Simulation summary

compound  space group  system  functional  remark  result
TiN(100) with each replaced N exchanged for 3 Cl, 2.8 per nm², starting from the bare surface  -  recoil ejection of N from the surface, kick along the outward normal to the N atom, which has 4 N-Ti bonds to the surface and lies 2.65 Å below the highest atom, 0.71 nm² cell at 0 K, one trajectory after a recoil of 11.79 eV  r2SCAN molecular dynamics  -  force pulling the N back (at 4.3 fs) 3.96 eV/Å; force pulling the N back (at 9.02 fs) 6.26 eV/Å; force pulling the N back (at 13.7 fs) 5.27 eV/Å; force pulling the N back (at 20.72 fs) 3.37 eV/Å; force pulling the N back (at 29.36 fs) 2.69 eV/Å; force pulling the N back (at 44.13 fs) 1.01 eV/Å
the reaction Ti(CH3)* → Ti* + CH3* on Si/Ti-terminated Ti5Si3(0001)  -  -  optB88-vdW//rev-vdW-DF2  this method puts whole depositions too far uphill; the program warned about an electronic state  reaction energy (each species adsorbed separately) -0.52 eV
Ni2Al3  P-3m1  freestanding 0.42-nm-diameter nanowire oriented along the [0001] direction, 5 atoms per repeat, as Al3Ni2  PBEsol on rescaled r2SCAN geometries  this method missed its lab check on elements' work functions; run without spin, though it may be magnetic  work function 4.05 eV
amorphous-phase Ga2O3  -  O atom (bonded to 3 Ga; 3.90 Å from the defect) at interstitial H (charge -1; as H on metal; nearest metals Ga at 1.5 Å, Ga at 2.2 Å, Ga at 2.7 Å, Ga at 2.8 Å and Ga at 2.9 Å)  HSE06 on r2SCAN geometries  such values missed their lab check; a learned potential made the glass; usually not the lowest form at this charge  quadrupole coupling C_Q of ¹⁷O 3.38 MHz
CH2CCH2O(a) → CHCCH2O(a) + H(a) on the Co(0001) facet  -  -  rev-vdW-DF2  -  C-H distance in the transition state (breaking bond) 1.36 Å; magnitude of the transition state's imaginary frequency (rigid slab) 533 cm-1; net Bader charge on the adsorbate in the transition state -1.22 e; zero-point correction to the forward barrier -0.13 eV
gaseous [AlF3]2  -  name: aluminium trifluoride dimer  binary-encounter-Bethe (BEB) theory on G0W0 levels//ωB97X-D3(BJ)  not checked against measurements  electron-impact ionization rate coefficient (Maxwellian electrons, kT = 2 eV) 1.7e-17 m³/s; electron-impact ionization rate coefficient (Maxwellian electrons, kT = 3 eV) 3.5e-16 m³/s; electron-impact ionization rate coefficient (Maxwellian electrons, kT = 5 eV) 4.6e-15 m³/s; electron-impact ionization rate coefficient (Maxwellian electrons, kT = 10 eV) 4.1e-14 m³/s
rutile tin(IV) oxide  -  Zn-for-Sn substitution, charge 0, spin 1, about C2v symmetry  r2SCAN on HSE06 geometries  a lower, rearranged state exists  net spin on all the O atoms 2.05 electrons; net spin on all the Sn atoms -0.04 electrons; net spin on all the Zn atoms -0.01 electrons
gaseous Ni(acac)(CH3)  -  acac: acetylacetonate  ωB97X-D3(BJ)  -  dipole moment 3.09 D
amorphous gallium-zinc oxide (2:1 Ga:Zn)  -  Zn atom (bonded to 4 O; 2.99 Å from the defect) at interstitial H (charge +1; as a hydroxyl; nearest metals Ga at 2.3 Å, Zn at 2.4 Å, Ga at 2.5 Å, Ga at 2.5 Å and Zn at 2.6 Å)  DFT-r2SCAN  not checked against measurements; a learned potential made the glass; without the cell's charged background, about 0.2 eV higher per unit of positive charge; with the core hole its sign may differ  initial-state Zn 1s binding-energy shift (relative to its element's mean in the defect-free film) 0.07 eV; initial-state Zn 1s binding-energy shift (relative to the same atom without the defect) 0.25 eV
Si(111), with one OH on each top Si atom  -  ordered monolayer of the aminosilane C16H37NSi (O-H* + R-SiMe2(NMe2) → O-SiMe2R* + HNMe2, R = dodecyl)  rev-vdW-DF2  not checked against measurements; a small difference, which magnifies errors; at one density or more, includes a rearrangement of the surface  reaction energy per added molecule (on going from 2.61 to 3.13 per nm², negative if favourable) 0.2 eV
pristine (001) facet of m-HfO2  -  surface Hf atom (bonded to 5 O, and to O of the adsorbate; 0.8 Å below the adsorbate-free surface's top heavy atom) beside intact adsorbed CO2, coverage 0.95 per nm²  r2SCAN on r2SCAN+rVV10 geometries  the surface is metastable, as it has a lower form  Bader charge of Hf (ground state) 2.64 e; Bader charge of Hf (with the core hole, counting its charge) 2.77 e
4H-SiC  P63mc  Mg on Si's site next to interstitial O, 4H polytype, charge +1, spin 1/2, on the quasi-cubic site of Si, about C1 symmetry, nucleus: Si with 4 C at 1.86 to 1.88 Å, 1.86 Å from the atom with the most spin, the lower in isotropic coupling's size of 2 such  r2SCAN on HSE06 geometries  -  net spin on the atom (in its Voronoi cell) 0.001 electrons
intermediate in the aqueous cleavage of the Si-Si bond of Si(OH)3-SiH2SiH3 (a cluster model of silicon) by HF2⁻  -  3 further explicit waters, etchant at 1 mol/L, associative path; at this point: adduct  ωB97M-V/SMD//B3LYP-D4  -  Si-Si Wiberg bond order (bond to the leaving group) 0.86; intrinsic atomic orbital charge on the central Si 1.57 e; intrinsic atomic orbital charge on the leaving Si 0.09 e; Si-F Wiberg bond order (new bond) 0.45
Gd impurity replacing Zr at the 180° DW on (100) in the polar o-phase (Pca2_1) of ZrO2  -  with the tetragonal pattern kept and the polar layers in register, charge -1, defect at (0, 0, 0) of the non-polar parent's cell, one defect per 51 Å² of wall, wall moving with oxygen staying in its cation tetrahedron  r2SCAN+rVV10  not checked against measurements; the fixed cell favours places midway through a step; depends on the cell's width; uncorrected for its images' field, which can attract the wall  barrier for the wall to step through the defect (easier direction) 0.007 eV; barrier for the wall to step through the defect (harder direction) 0.007 eV; highest overall climb for the wall to pass the defect (easier direction) 0.252 eV; highest overall climb for the wall to pass the defect (harder direction) 0.257 eV
ordered Mg0.125Zn0.875Se  F-43m  S-for-Se substitution, an ordered alloy, on the 16e site with 3 Zn + 1 Mg neighbours at a mean 2.47 Å  DFT-HSE06  -  only stable charge 0.00 e
Ti–N bond cleavage in TiF3-NHTi(OH)3 (a cluster model of an oxidized titanium nitride surface) by HCl in aqueous solution  -  3 further explicit waters, etchant at 1 mol/L, its parts already together, a path on which the metal first binds the new group  LC-ωPBE-D3(BJ)/SMD//B3LYP-D4  this method missed its lab check; the change with temperature is unreliable; the metal has fewer neighbors than in many solids, so may react far more easily than its film; the metal may hold too few waters; ωB97M-V's barriers on metals are below measured ones; forms with a further bridge, which can be much lower, were left out  log10 of the Eyring rate per bond in s⁻¹ (80 °C, 1 mol/L of preassociated etchant) 6.3